We ran r²SCAN+rVV10 on the etch step *Ti + *NH2 + HBr(g) → *Ti-Br + NH3(g) (HBr turning NH2 into NH3; once the site has reacted with 2 HBr) on bare (100) facet of TiN (1.16 nm² cell) and found that its titanium-bromine distance in the transition-state geometry, for the bond that forms is 2.80 angstrom, its nitrogen-hydrogen distance in the transition-state geometry, for the bond that forms is 1.82 angstrom, its bromine-hydrogen distance in the transition-state geometry, for the bond that breaks is 1.50 angstrom, its N–Ti distance at the saddle point, shorter of two bonds broken by the reaction is 2.22 angstrom, its N-Ti interatomic distance at the saddle point, longer of two bonds the reaction breaks is 2.24 angstrom and its lower bound on the imaginary frequency of the first-order saddle point is 173 cm⁻¹.